KCN in Cc, (010) surface, 10.9 Å film by r2SCAN (remark: doubtful: it includes the strain energy of another functional's geometry) -> surface formation energy 0.22 J/m^2